{"compound": "amorphous SiO2 surface with an OH density of 4.1 nm⁻²", "system": "reaction O-H* + HfCp2Cl2 → O-Hf(C5H5)Cl2* + CpH (HfCp2Cl2 = dichlorobis(cyclopentadienyl)hafnium) at a full inhibitor layer of bis(dimethylamino)dimethylsilane (bound by SiMe2(NMe2)2 + H* → SiC4H12N* + C2H7N; 2.1 per nm²), A = 1.45 nm², P = 10 Pa", "method": "transition-state theory on HSE06-D3(BJ)//r2SCAN+rVV10", "remark": "not checked against measurements; one patch of a glass that a learned potential made; the slab has a lower form; with estimated vibrations", "log10 of the net rate per site in s⁻¹ at 150 °C, ignoring competing reactions": -22.9, "log10 of the net rate per site in s⁻¹ at 250 °C, ignoring competing reactions": -19.1, "log10 of the net rate per site in s⁻¹ at 350 °C, ignoring competing reactions": -16.6}